Mg0.1875Zn0.8125O/ZnO on GaN(10−10) by HSE06+SOC (remark: this method failed a lab check: barrier for holes) → hole barrier from the first layer into the second -0.139 eV